Compound & System & Theory & Remark & Saddle-point energy relative to the isolated reactants [eV] & ΔE‡ (from the adsorbed state) [eV] \\
\hline
amorphous SiO2 with 4.1 OH per 100 Å² of surface & reaction [C2F3O2]* + Hf(NMe2)4 → NMe2* + [C2F3O2]Hf(NMe2)3 (Hf(NMe2)4 = tetrakis(dimethylamido)hafnium) at a full inhibitor layer of CF3COOH (bound by CF3COOH + OH* → C2O2F3* + H2O; 3.4 per nm²), less one molecule per cell,, 1.45 nm² surface unit cell & rev-vdW-DF2//r2SCAN+rVV10 & not checked against measurements; a higher saddle may lie on the way; an unconfirmed saddle; one patch of a glass that a learned potential made; the slab has a lower form & -0.28 & 0.31 \\